Q: What does ωB97M-V//r2SCAN+rVV10 give for the reaction GeH4(g) + Cl* → GeH3* + HCl(g) (exchange with a surface group; the two bonds swap partners) at a surface Si atom on Cl-covered Si(001)-2×1 (2.36 nm² cell) (remark: not checked against measurements)?
A: The activation energy from the adsorbed state is 1.94 eV, the transition-state energy relative to the separated reactants is 1.78 eV and the ΔE‡_rev (adsorbed products) is 1.26 eV.

Q: What does rev-vdW-DF2//r2SCAN+rVV10 give for the reaction C4H9S* → C4H8 + S* + H* at a full inhibitor layer of butanethiol (bound by BuSH + OH* → C4H9S* + H2O; 5.2 per nm²) on a-InGaZnO4 (6.9 OH/nm²) (slab cell with a surface area of 1.16 nm²) (remark: r2SCAN+rVV10 missed its lab check on layers' densities and losses; one patch of a glass that a learned potential made; other bonds change too; the slab has a lower form)?
A: The activation energy (E_act) is 1.92 eV, the E_rxn, adsorbed final state is 0.34 eV, the reaction energy to the separated products is 0.64 eV and the energy of desorption of the volatile product is 0.30 eV.

Task: estimate the RPBE//r2SCAN+rVV10 result for the reaction O-Ru(C5H5)* + N2H4 → O-Ru(NHNH2)* + CpH (co-reactant's ligand exchange; following O-H* + RuCp2 → O-Ru(C5H5)* + CpH; the grafted Ru is bonded to one O and one OH of the surface) on alpha-cristobalite SiO2 (101) surface, single silanol coverage 4.9 /nm² (lateral cell area of 1.63 nm²) (remark: r2SCAN+rVV10 missed its lab check on barriers; a spin crossing wasn't calculated).
Answer: activation energy from the adsorbed state 1.16 eV, transition-state energy relative to the separated reactants 0.21 eV, reverse activation barrier with an intermediate as starting state 0.63 eV and effective energy barrier including the desorption step (largest climb from any state to any later state) 3.01 eV

Task: estimate the ωB97M-V//r2SCAN+rVV10 result for the reaction O-H* + Ru(EtCp)2 → O-Ru(EtCp)* + EtCpH (Ru(EtCp)2 = bis(ethylcyclopentadienyl)ruthenium) at a full inhibitor layer of aniline (bound by aniline + OH* → C6H6N* + H2O; 4.5 per nm²), less one molecule per cell, on a-Al2O3 (7.2 OH/nm²) (slab cell with a surface area of 1.11 nm²) (remark: not checked against measurements; a surface atom is drawn up, over an unknown barrier; crowded by its periodic images; from a constrained structure, not a true saddle; one patch of a glass that a learned potential made; the slab has a lower form).
Answer: activation barrier from the adsorbed state 4.92 eV

Task: estimate the r2SCAN+rVV10 result for the etch step NF3(g) → 3 F (each on 1 Si) + N (on 1 N), with the surface's Si-N parted (NF3 breaking its N-F bond) on β-Si3N4(0001) (clean surface) (1.50 nm² slab model) (remark: not checked against measurements; no saddle was found; the barrier from the intact adsorbed state is unknown; the surface is metastable, as it has a lower form).
Answer: barrier height above the first point on the reaction path 0.00 eV

Task: estimate the HSE06-D3(BJ)//r2SCAN+rVV10 result for the reaction O-H* + O-HfCl3* → (O)2HfCl2* + HCl (later ligand exchange; following O-H* + HfCl4 → O-HfCl3* + HCl; the grafted Hf is bonded to two O and one OH of the surface) on hydroxylated monoclinic HfO2(-111) surface with terminal and bridging OH densities of 2.3 and 2.3 nm⁻², respectively (lateral cell area of 1.31 nm²) (remark: r2SCAN+rVV10 missed its lab check on barriers).
Answer: forward reaction barrier, Ea,fwd 1.62 eV, ΔE‡_rev (adsorbed products) 0.02 eV and effective energy barrier including the desorption step (largest climb from any state to any later state) 2.14 eV

Q: What does RPBE//r2SCAN+rVV10 give for the reaction Ge2H6(g) + Cl* → GeH3* + GeH3Cl(g) (exchange with a surface group; the two bonds swap partners) at a surface Ge atom next to Si on Si(001)-2x1:Cl (lateral cell area of 2.36 nm²) (remark: not checked against measurements; a lower path may exist)?
A: The activation energy from the adsorbed state is 2.88 eV, the transition-state energy relative to the separated reactants is 3.04 eV and the ΔE‡_rev (adsorbed products) is 1.96 eV.

Task: estimate the rev-vdW-DF2//r2SCAN+rVV10 result for the reaction Si(nPr)Cl3 → SiC3H7Cl2* + Cl* (Si(nPr)Cl3 = trichloro(propyl)silane) on clean TiN (100) facet (slab cell with a surface area of 1.16 nm²) (remark: r2SCAN+rVV10 missed its lab check on barriers; its electronic state is in doubt).
Answer: activation barrier from the adsorbed state 1.24 eV and transition-state energy relative to the separated reactants -0.39 eV

Q: What does ωB97M-V//r2SCAN+rVV10 give for the reaction NH2* + H* → NH3(g) (recombinative desorption) at two neighbouring top atoms (Ga-NH2 and Ga-H) on otherwise H-covered GaN(0001), strained by −1.5% in its plane (H on three top atoms in four, 1.02 nm² cell) (remark: r2SCAN+rVV10 missed its lab check on barriers; the surface rearranged as it relaxed)?
A: The forward reaction barrier, Ea,fwd is 1.97 eV, the ΔE‡_rev (adsorbed products) is 0.62 eV and the effective energy barrier including the desorption step (largest climb from any state to any later state) is 3.19 eV.

Q: What does rev-vdW-DF2//r2SCAN+rVV10 give for the reaction SiH4(g) + H* → SiH3* + H2(g) (exchange with a surface group; the molecule's H atom bonds to the surface group's H atom, and the rest of the molecule stays on the surface) at a surface Al atom on H-terminated AlN(0001) (θ_H = 0.75 ML, cell area 1.00 nm²) (remark: not checked against measurements)?
A: The activation energy from the adsorbed state is 1.09 eV, the transition-state energy relative to the separated reactants is 0.25 eV and the ΔE‡_rev (adsorbed products) is 0.98 eV.

Task: estimate the HSE06-D3(BJ)//r2SCAN+rVV10 result for the reaction SiH2Cl* → SiHCl* + H* (decomposition of an adsorbed fragment; the group's H moves to a surface Ge atom that is bonded to its site, and its Si atom bonds to a surface Ge atom that is bonded to its site) at neighbouring atoms of two dimers in one row (Ge-SiH2Cl and Ge-Cl) on otherwise clean Ge(001)-(2×1) surface (lateral cell area of 2.56 nm²) (remark: r2SCAN+rVV10 missed its lab check on barriers; a state with two lone dangling bonds may have a lower, spin-polarized form).
Answer: activation energy relative to the initial point of the path 0.77 eV and reverse activation energy 0.49 eV

Q: What does HSE06-D3(BJ)//r2SCAN+rVV10 give for the reaction O-H* + SiH2Cl2 → O-SiH2Cl* + HCl (first ligand exchange) on hydroxylated wurtzite ZnO(0001), with 5.6 bridging OH per nm² (1.08 nm² cell) (remark: r2SCAN+rVV10 missed its lab check on barriers; a more strongly bound state lies off this path; the polar slab has an unscreened field; the products lie above the transition state; the saddle covers only part of the step)?
A: The activation energy from the adsorbed state is 0.38 eV.